Calculated properties

r²SCAN run on tetragonal tetrasulphur dinitride (S4N2) [P42nm] finished: density = 2.05 g/cc, E_hull (compound itself excluded from the hull) = 457 meV/atom, atomisation energy per atom = 3.11 eV per atom [experiment: S4N2 (phase not stated): density 2.21 g/cm³]
SCAN run on galaxite (manganese(II) aluminate) finished: density = 4.20 g/cc [experiment: density 4.03 g/cm³ (galaxite)]
r²SCAN run on Mg2V2O7 [C2/m] finished: density = 3.29 g/cc, atomisation energy per atom = 5.74 eV per atom [experiment: Mg2V2O7 (phase not stated): density 3.1 g/cm³ (298 K)]
r²SCAN+rVV10 run on orthorhombic ZnMg2Te3 [Cmc21] finished: density = 4.35 g/cc, E_hull (compound itself excluded from the hull) = 13 meV/atom, atomisation energy per atom = 2.97 eV per atom
r²SCAN run on trigonal GaVNbC [P-3m1] finished: density = 7.10 g/cc, E_hull (compound itself excluded from the hull) = 35 meV/atom, atomisation energy per atom = 5.95 eV per atom, DOS at the Fermi level = 0.57 per eV per atom
r²SCAN run on cubic Ga6FeTb2 [Fm-3m] finished: density = 8.10 g/cc, E_hull (compound itself excluded from the hull) = 11 meV/atom, DOS at the Fermi level = 0.31 per eV per atom
r²SCAN run on hexagonal ZnGdGe [P63/mmc] finished: density = 7.93 g/cc, E_hull (compound itself excluded from the hull) = -69 meV/atom, atomisation energy per atom = 3.86 eV per atom, DOS at the Fermi level = 0.16 per eV per atom
r²SCAN+U run on cubic V2NbO7 [Pa-3] finished: density = 3.04 g/cc, E_hull (compound itself excluded from the hull) = 52 meV/atom, DOS at the Fermi level = 0.30 per eV per atom